Computed values

| Formula | Case | Theory | Remark | CBM depth below vacuum [eV] |
|---|---|---|---|---|
| HfSn2SSe5 | nanosheet, +1% uniaxial strain along the shortest lattice vector | HSE06@PBE | doubtful | 5.4 |